First-principles data

PBEsol+DMFT gives a Ga_Pt center in L12 CoPt3 (x_Ga = 8.33%) a largest lasting magnetic moment of any d shell in the paramagnetic regime of 1.578 Bohr magnetons and a highest instantaneous on-site magnetic moment of the d electrons of 1.895 Bohr magnetons.

vdW-DF-C09 predicts that the (010) surface of Zr2Ti3RuN6 (space group C2/m) (9.2 Å film) has an electronic density of states near the Fermi level (within about 0.2 eV) of 0.702 states/eV per atom.